Q: What does transition-state theory on rev-vdW-DF2//r2SCAN+rVV10 give for the reaction O-H* + InEt3 → O-InEt2* + C2H6 (first ligand exchange) on hydroxylated rutile SnO2(110), with 4.7 terminal OH and 4.7 bridging OH per nm² (1.29 nm² cell) (remark: r2SCAN+rVV10 missed its lab check on barriers; a lower path may exist; other bonds change too; sensitive to the slab's thickness)?
A: The log10 of the rate constant in s⁻¹ from the adsorbed state at 100 °C is 11.7, the log10 of the rate constant in s⁻¹ from the adsorbed state at 200 °C is 11.9, the log10 of the rate constant in s⁻¹ from the adsorbed state at 300 °C is 12.1 and the log10 of the rate constant in s⁻¹ from the adsorbed state at 400 °C is 12.2.

Q: What does r2SCAN + Landauer transport give for the (10-11)[1-210] symmetric tilt grain boundary in AlB2-type TiB2 (remark: this method missed its lab check on pure metals' clean boundaries)?
A: The specific resistance (resistance × area) is 1.87 fΩ m², the mean electron reflection probability is 38.3 % and the conductance per area from the Landauer formula is 0.2046 ×10¹⁵ S/m².

Task: estimate the PBEsol on HSE06 geometries result for a Si dangling bond (backed by three O) (charge +1; 4.5 Å into the amorphous SiO2 from the interface; nearest its centre are Si at 0.0 Å, O at 1.6 Å and O at 1.6 Å) in a stack of SiO2 on Si(111) (remark: atoms' shifts narrowly missed their lab check; one small model of the interface).
Answer: defect-induced O 1s XPS binding energy shift in the initial-state approximation, averaged over 2 atoms located 3.2 Å from the center of the defect 0.96 eV, initial-state O 1s BE shift due to the defect for the atom with the lower of 2 distinct values 3.3 Å from its center 0.59 eV, mean initial-state O 1s core-electron binding energy shift (ΔCEBE) induced by the defect on 2 atoms lying 3.3 Å from its centre, the higher in value of 2 classes at that radius 1.06 eV, defect-induced O 1s core-level binding-energy shift without final-state effects, for an individual atom 3.7 Å from the defect centre 0.88 eV, defect-induced Si 2p core-level binding-energy shift without final-state effects, for an individual atom 3.8 Å from the defect centre 0.84 eV and defect-induced O 1s core-level binding-energy shift without final-state effects, for an individual atom 3.9 Å from the defect centre 0.72 eV

Q: What does HSE06 ΔSCF on r2SCAN geometries give for an In atom (neighbours O at 2.03, 2.10, 2.13, 2.13 and 2.30 Å; nearest metal Ga at 2.89 Å; 2.46 Å from the defect) at interstitial H (charge +1; as a hydroxyl; nearest metals In at 2.5 Å, Ga at 2.5 Å, Zn at 2.5 Å, In at 2.5 Å and In at 3.0 Å) in InGaZnO₄ with an amorphous structure (remark: not checked against measurements; a learned potential made the glass; without the cell's charged background, about 0.2 eV higher per unit of positive charge)?
A: The In 3d XPS binding energy shift vs. the mean over In atoms in the defect-free film is 0.27 eV.

Task: estimate the rev-vdW-DF2 result for H₂ on the (0001) surface of cobalt (remark: this method missed its lab check on binding energies).
Answer: ΔG of adsorption at 200 °C and a pressure of 10 Pa, harmonic adsorbate model 0.65 eV, ΔG of adsorption at 300 °C and a pressure of 10 Pa, harmonic adsorbate model 0.84 eV and ΔG of adsorption at 400 °C and a pressure of 10 Pa, harmonic adsorbate model 1.02 eV

Q: What does rev-vdW-DF2 with HSE06 band edges give for substitutional P on the O site in monoclinic hafnium(IV) oxide (on the 4e site with 3 Hf + 1 O neighbours at a mean 2.19 Å, with the pure elements as reservoirs) (remark: not checked against measurements)?
A: The formation energy for EF in the middle of the band gap is 7.66 eV and the lowest-formation-energy charge state at midgap is 1 e.

Task: estimate the PBEsol on r2SCAN geometries result for Ti on Hf's site (3.2 Å into the monoclinic HfO2(010) from the electrode's outer plane; nearest its centre are Ti at 0.0 Å, O at 1.8 Å and O at 1.9 Å) in a stack of MIM structure with a monoclinic HfO₂(010) dielectric, TiN(001) electrodes and 3.7 × 10¹⁴ cm⁻² of excess O (remark: atoms' shifts narrowly missed their lab check; one small model of the interface).
Answer: defect-induced O 1s core-level binding-energy shift without final-state effects, for an individual atom 3.3 Å from the defect centre 0.05 eV, defect-induced Hf 4f core-level binding-energy shift without final-state effects, for an individual atom 3.3 Å from the defect centre 0.00 eV, defect-induced Ti 2p core-level binding-energy shift without final-state effects, for an individual atom 3.4 Å from the defect centre 0.06 eV, defect-induced Hf 4f core-level binding-energy shift without final-state effects, for an individual atom 3.4 Å from the defect centre 0.05 eV, defect-induced N 1s core-level binding-energy shift without final-state effects, for an individual atom 3.4 Å from the defect centre -0.14 eV and defect-induced Hf 4f core-level binding-energy shift without final-state effects, for an individual atom 3.5 Å from the defect centre -0.09 eV

Task: estimate the r2SCAN+rVV10 result for a surface Si atom (bonded to 3 O, and to F of the adsorbate; 1.5 Å below the adsorbate-free surface's top heavy atom) beside reacted XeF2 (split into FXe (on O) and F (on Si)) on SiO₂ (amorphous, dried, strained and exposed Si, free OH: 1.4/nm²) (coverage 0.69 per nm²) (remark: one small patch, and a learned potential made the glass; the surface is metastable, as it has a lower form; other products may be lower).
Answer: min. Si-O bond distance 1.61 Å, d_max(Si–O) 1.63 Å and Si–F bond length to the adsorbate 1.58 Å

Q: What does ωB97M-V/SMD//B3LYP-D4 with no outer waters give for the monocation [Ga(C₂H₄NO₂)₂(H₂O)₂]⁺ in water solution (octahedral, singlet, ligand bound by 2 amine N and 2 carboxyl O; ligand, in any protonation state: glycinate)?
A: The minimum WBI of the Ga–O bonds to the ligand's carboxyl donor atoms is 0.46, the Ga–O(ligand carboxyl) Wiberg bond order (max.) is 0.47, the lowest Wiberg bond order from Ga to the ligand's amine N is 0.42, the highest Wiberg bond order from Ga to the ligand's amine N is 0.43, the minimum gallium–water Wiberg bond index is 0.34 and the largest Ga–water Wiberg bond order is 0.35.

Task: estimate the r2SCAN-D4//ωB97X-D3(BJ) result for the gas-phase dissociative ionization e⁻ + SiMe3(CF3) → SiMe3 + CF3⁺ + 2 e⁻ (remark: not checked against measurements).
Answer: thermochemical reaction threshold ΔE(0 K) 12.82 eV

Task: estimate the r2SCAN ΔSCF on r2SCAN+rVV10 geometries result for an F atom (in a molecule with no bond to the surface; bonded to Cl; F-Cl 1.66 Å) of intact adsorbed ClF3 on (2×2) phase of fcc-site O on Ir(111) at 1/4 ML coverage (coverage 0.98 per nm²) (remark: not checked against measurements; partly dissociated, with a bond stretched by over 18%; at best metastable, as a reacted form is lower; a charge-transfer final state, so the main line may lie higher).
Answer: F 1s BE shift (adsorbate-free surface's work function added, ref. Cl-bound F in ClF₃ gas, 1.71 Å from its non-H neighbor) -2.78 eV and final-state (screening) part of the F 1s shift (relative to F bonded to Cl in gaseous ClF3, 1.71 Å from its heavy neighbour, after adding the adsorbate-free surface's work function) -4.02 eV

Q: What does RPBE at r2SCAN's lattice give for Ta on Hf's site next to interstitial H in HfZrO4 (space group Pc) (polar orthorhombic phase, Hf and Zr in alternate (001) planes, charge 0, C1 symmetry, local vibrational mode: the 2nd highest of 3)?
A: The harmonic vibrational frequency is 1254 cm⁻¹.

Task: estimate the ωB97M(2) with measured sublimation enthalpies and rev-vdW-DF2's formation energy of the solid result for the reaction Ru(tmm)(CO)3(g) + 20/3 [Al(CH3)2Cl]2(g) + 4/3 H2(g) → RuAl2(s) + 14/3 AlH(CH3)2(g) + 20/3 Al(CH3)Cl2(g) + 2 C2H2(g) + 3 CO(g) + 32/3 CH3(g) (tmm: trimethylenemethane) (remark: the same calculation in ωB97M-V missed its lab check).
Answer: enthalpy of reaction at 298 K 34.51 eV

Task: estimate the DFT (r2SCAN) result for wurtzite ZnO with Mg on 66.7% of the cation sites ((0001) film at -1% biaxial strain, one quasi-random Mg32Zn16O48 cell) (remark: not checked against measurements).
Answer: electromechanical coupling coefficient k_t² 13.9 %

Task: estimate the detailed balance with unit sticking on optB88-vdW//rev-vdW-DF2 result for ZrBr4 adsorbed on Si-terminated ZrSi2(021) (axes c < a < b) (remark: the same calculation in rev-vdW-DF2 missed its lab check on binding energies).
Answer: log10(k_des/s⁻¹) at 200 °C 0.2, log10(k_des/s⁻¹) at 300 °C 3.2 and log10(k_des/s⁻¹) at 400 °C 5.3

Q: What does LAK + Boltzmann transport with a constant relaxation time give for LaCoGe3 (space group I4mm) (r2SCAN structure) (remark: the same calculation in r2SCAN missed its lab check on Hall coefficients for a constant mean free path)?
A: The ordinary Hall coefficient for B ∥ a and ωcτ ≪ 1 at 295 K (RH < 0 for electrons) is 1.67 ×10⁻¹⁰ m³/C, the low-field ordinary RH (295 K, H ∥ c) is 1.65 ×10⁻¹⁰ m³/C and the orientation-averaged normal Hall coefficient at 295 K (low field, negative for n-type conduction) is 1.67 ×10⁻¹⁰ m³/C.